Computed values

Compound	Case	Theory	Remark	Quadrupole coupling C_Q of ⁷¹Ga [MHz]	Field-gradient asymmetry η
amorphous InGaZnO<sub>4</sub> with a low mass density of 5.53 g cm⁻³	Ga atom (bonded to 4 O at 1.82 to 1.88 Å), defect-free, quenched sample 6	r²SCAN	such values missed their lab check; a learned potential made the glass	-15.4	0.57